Computed values

Al3Ni [Pnma], antisite disorder, long-range order parameter S = 0.00, with 1 fully ordered and 0 fully disordered
functional: DFT-PBEsol
remark: the lattice partly rebuilt itself on relaxing; a cell changed shape, which a film might not allow
shortest Ni–Ni distance: 2.37 Å
minimum Ni–Al nearest-neighbor distance: 2.26 Å
shortest Al–Al distance: 2.49 Å

Si(110) surface with each topmost Si atom bonded to one H atom, etch step (*Si)(*SiH)2SiH + H2O(g) + H2O(g) → (*Si)(*SiH)SiH(OH) + *SiH2 + H2O(g) (H2O breaking the Si-Si chain bond, with a second H2O as the proton's relay), simulation cell of 1.25 nm²
functional: r2SCAN+rVV10
lower limit on the imaginary-mode frequency νi at the saddle point: 489 1/cm

the gas-phase reaction InMe → In + Me
functional: a collision-limit estimate on ωB97M-V//PBE0-D3(BJ)
remark: not checked against measurements; spin-orbit coupling is treated only roughly
upper bound on log10(k∞/s⁻¹) at 200 °C: -8.3
upper bound on log10(k∞/s⁻¹) at 300 °C: -4.1
upper bound on log10(k∞/s⁻¹) at 400 °C: -1.2

InGaZnO4 in a low-density amorphous state at 5.53 g/cm³, O atom (bonded to 1 In, 1 Ga and 2 Zn at 1.91 to 2.41 Å), pristine structure from quench run 6
functional: r2SCAN with semicore states
remark: such values missed their lab check; a learned potential made the glass
oxygen-17 quadrupolar coupling C_Q: 2.73 MHz

monolayer of MoS2, then modified (S replaced by O: 2.9 per nm²), recoil ejection of MoO from the surface, kick along the outward normal to the group MoO as a whole with ligands that it shared with its neighbours, which has 4 Mo-S, 1 Mo-O and 2 O-Mo bonds to the surface and whose Mo lies 1.66 Å below the highest atom, 1.40 nm² cell at 0 K
functional: r2SCAN molecular dynamics
remark: not checked against measurements
estimated kinetic energy of outward center-of-mass motion of escaped MoO2 for a recoil of 19.29 eV: 0.88 eV
estimated kinetic energy of outward center-of-mass motion of escaped MoO2 for a recoil of 21.84 eV: 3.84 eV

amorphous SiO2 surface with 4.1 F atoms per nm², reaction RuO4 → RuO4 (which only trades O with the surface, and is left with no bond to it), A = 1.45 nm² per cell
functional: ωB97M-V//r2SCAN+rVV10
remark: r2SCAN+rVV10 missed its lab check on barriers; its electronic state is in doubt; one patch of a glass that a learned potential made; the slab has a lower form
activation energy from the adsorbed state: 2.47 eV
apparent barrier (transition state vs. separated reactants): 1.97 eV

amorphous In-Zn oxide (In:Zn = 1:2), O atom (bonded to 2 In and 2 Zn; 2.87 Å from the defect) at an O vacancy holding one H (charge +1; as H on metal; the missing O was bonded to 1 In and 2 Zn; nearest metals Zn at 1.9 Å, In at 2.0 Å, Zn at 2.0 Å, In at 3.2 Å and Zn at 3.3 Å)
functional: LAK on r2SCAN geometries
remark: such values missed their lab check; a learned potential made the glass; the sign means little, as η is near 1
oxygen-17 quadrupolar coupling C_Q: -3.16 MHz

the gas-phase ion-pair formation e⁻ + RhCp(cod) → RhCp⁻ + cod⁺ + e⁻, cod: 1,5-cyclooctadiene
functional: ωB97M-V//ωB97X-D3(BJ)
remark: not checked against measurements; the double hybrid and the other functionals disagree
minimum energy thermochemically required for the reaction at 0 K: 11.41 eV

production of CF2⁻ plus CFBr by dissociative attachment of a free electron to vapor-phase C2F3Br, parent molecule: bromotrifluoroethylene
functional: PBE0-D3(BJ)//ωB97X-D3(BJ)
remark: not checked against measurements
minimum energy thermochemically required for the reaction at 0 K: 3.56 eV

the gas-phase dissociation PbOF → PbF + O
functional: PBE0-D3(BJ)//ωB97X-D3(BJ)
remark: not checked against measurements
BDE(0 K): 2.70 eV

amorphous In-Ga-Zn-O (In:Ga:Zn = 2:1:1), O atom (bonded to 3 In and 1 Zn; to 2 In and 1 Zn without the defect; 2.54 Å from the defect) at interstitial H (charge -1; as H on metal; nearest metals Zn at 1.6 Å, In at 2.0 Å, In at 2.4 Å, Zn at 2.8 Å and Ga at 3.7 Å)
functional: DFT (r2SCAN)
remark: not checked against measurements; a learned potential made the glass; usually not the lowest form at this charge; includes a lasting rearrangement of the glass; without the cell's charged background, about 0.2 eV higher per unit of positive charge; with the core hole its sign may differ
O 1s binding energy shift without final-state effects, relative to the O average in the defect-free film: -0.82 eV
O 1s binding energy shift without final-state effects, relative to the same atom in the absence of the defect: -0.27 eV

β-Si3N4 [P63/m], P_{N} center, charge +1, spin 1/2, on the N site with 3 Si at a mean 1.73 Å, about C3h symmetry, nucleus: Si with 3 N at 1.70 to 1.71 Å and 1 P at 2.12 Å, 2.12 Å from the atom with the most spin, mean of 3 alike
functional: r2SCAN on HSE06 geometries
remark: this charge is never the stable one
Voronoi atomic spin population ρ: 0.008 electrons